the gas-phase ion-pair formation e⁻ + Ta(NtBu)H → TaH⁻ + NtBu⁺ (rearranged) + e⁻ by r2SCAN-D4//ωB97X-D3(BJ) (remark: not checked against measurements; a ground state's spin is unsure; lacks the spin-orbit correction) => minimum energy thermochemically required for the reaction at 0 K 11.23 eV
gas-phase ion-pair dissociation e⁻ + POF2 → PF2⁺ + O⁻ + e⁻ by ωB97M-V//ωB97X-D3(BJ) (remark: not checked against measurements) => minimum energy thermochemically required for the reaction at 0 K 12.30 eV
the gas-phase dissociative electron attachment e⁻ + CF3COF → CF3CO + F⁻, parent molecule: trifluoroacetyl fluoride by B2GP-PLYP-D3(BJ)//ωB97X-D3(BJ) (remark: not checked against measurements) => minimum energy thermochemically required for the reaction at 0 K 1.63 eV
the gas-phase ion-pair formation e⁻ + Zr(NH2)(NMe2) → Zr(NMe2)⁺ (rearranged) + NH2⁻ + e⁻ by PBE0-D3(BJ)//ωB97X-D3(BJ) (remark: not checked against measurements; a ground state's spin is unsure) => minimum energy thermochemically required for the reaction at 0 K 9.29 eV
electron-attachment-induced cleavage of vapor-phase MoSCl2 into neutral MoSCl and the atomic chlorine anion by CCSD(T)//ωB97X-D3(BJ) (remark: not checked against measurements; some of this molecule's thresholds have a large triples correction) => minimum energy thermochemically required for the reaction at 0 K 0.57 eV
ion-pair process e⁻ + GaH2(AsH3) → [GaH2]⁻ + [AsH3]⁺ + e⁻ (gas phase) by B2GP-PLYP-D3(BJ)//ωB97X-D3(BJ) (remark: not checked against measurements) => minimum energy thermochemically required for the reaction at 0 K 8.97 eV
the gas-phase dissociative ionization e⁻ + GaClI2 → GaI2⁺ + Cl + 2 e⁻ by PBE0-D3(BJ)//ωB97X-D3(BJ) (remark: not checked against measurements) => minimum energy thermochemically required for the reaction at 0 K 11.34 eV
dissociative electron attachment to gas-phase GeCl(OH)3 producing GeCl(OH)2⁻ and OH by PBE0-D3(BJ)//ωB97X-D3(BJ) (remark: not checked against measurements) => minimum energy thermochemically required for the reaction at 0 K 1.22 eV
the gas-phase dissociative ionization e⁻ + SnHF → SnH⁺ + F + 2 e⁻ by PBE0-D3(BJ)//ωB97X-D3(BJ) (remark: not checked against measurements) => minimum energy thermochemically required for the reaction at 0 K 12.16 eV
the gas-phase dissociative electron attachment e⁻ + TiF3(NMe2) → TiF2(NMe2) + F⁻ by B2GP-PLYP-D3(BJ)//ωB97X-D3(BJ) (remark: not checked against measurements) => minimum energy thermochemically required for the reaction at 0 K 2.54 eV
gas-phase dissociative ionization e⁻ + TiCp(OH)3 → Ti(OH)3 + Cp⁺ + 2 e⁻ by r2SCAN-D4//ωB97X-D3(BJ) (remark: not checked against measurements) => minimum energy thermochemically required for the reaction at 0 K 11.26 eV
gas-phase electron-impact dissociative ionization CoI(CO) + e⁻ → I⁺ + Co(CO) + 2e⁻ by r2SCAN-D4//ωB97X-D3(BJ) (remark: not checked against measurements; includes a large, rough spin-orbit shift) => minimum energy thermochemically required for the reaction at 0 K 13.85 eV